Simulation summary

Task: estimate the revTPSS result for Al2AsPO8 [I-4] (remark: doubtful: it includes the strain energy of another functional's geometry).
Answer: energy of mixing from AlAsO4 and AlPO4 in the I-4 structure 1.763 meV/atom

Q: What does DFT (PBEsol) give for Al4AsP3O16 [I-4]?
A: The energy of mixing from AlAsO4 and AlPO4 in the I-4 structure is 2.119 meV/atom.